Computed values

| formula | case | functional | remark | ¹³⁹La isotropic hyperfine coupling constant [MHz] | ¹³⁹La dipolar hyperfine term A_dip (A∥ = A_iso + 2A_dip) [MHz] |
|---|---|---|---|---|---|
| A-La2O3 | lanthanum-site hafnium paired with lanthanum-site strontium, charge +1, spin 1/2, about C1 symmetry, nucleus: La with 7 O at 2.33 to 2.75 Å, 2.66 Å from the atom with the most spin | PBEsol on HSE06 geometries | a lower, rearranged state exists; the isotropic part lacks core polarization | -5.50 | 17.4 |